Formula; Symmetry; Functional; Remark; Result
Cu2InGaS4; I-42m; r²SCAN+D3(BJ)-ATM; -; hole effective mass m_h* harmonically averaged over directions 0.366 m0
Ca8N4Se; F-43m; DFT (r2SCAN); doubtful; hole effective mass m_h* harmonically averaged over directions 1.216 m0
KGeSb; P63mc; DFT (r2SCAN); -; hole effective mass m_h* harmonically averaged over directions 0.292 m0
BiOPSr4; I4mm; DFT (r2SCAN); doubtful; hole effective mass m_h* harmonically averaged over directions 0.361 m0
BeSeTe4Zn4; Imm2; DFT (r2SCAN); -; hole effective mass m_h* harmonically averaged over directions 0.390 m0
BrCd2Cl5Li2; P1; DFT (r2SCAN); doubtful; hole effective mass m_h* harmonically averaged over directions 2.291 m0
AgGa2LiSe3Te; P1; vdW-DF-cx; -; hole effective mass m_h* harmonically averaged over directions 0.326 m0
CaTlO6Cl; P312; DFT (r2SCAN); doubtful; hole effective mass m_h* harmonically averaged over directions 4.834 m0
AlAsB5Sb5; Pm; DFT (r2SCAN); -; hole effective mass m_h* harmonically averaged over directions 0.206 m0
PbSSe4Zn4; I-4m2; DFT (LDA); -; hole effective mass m_h* harmonically averaged over directions 0.779 m0
GeNiO6Y2; R-3; DFT (PBEsol); doubtful; hole effective mass m_h* harmonically averaged over directions 1.543 m0
Al5As2N2P; Cm; r²SCAN+SOC; -; hole effective mass m_h* harmonically averaged over directions 0.450 m0
LiLuOS; P4/nmm; mTASK; doubtful; hole effective mass m_h* harmonically averaged over directions 0.756 m0
CdCrF6Ga; P312; r²SCAN+rVV10; -; "hole effective mass m_h* harmonically averaged over directions 1.814 m0; max. atomic spin moment m_s 2.556 Bohr magnetons"
O6Ra2TaTl; Fm-3m; r²SCAN-L; doubtful; hole effective mass m_h* harmonically averaged over directions 0.844 m0
Hg2Mg2SeTe3; Fmm2; DFT (r2SCAN); -; "hole effective mass m_h* harmonically averaged over directions 0.239 m0; Γ-point frequency of the computational cell's topmost phonon branch 270.6 cm-1; energy of mixing ΔE_mix (reference states: MgHgTe2 and MgHgSe2, both in space group P-4m2) 6.071 meV atom⁻¹"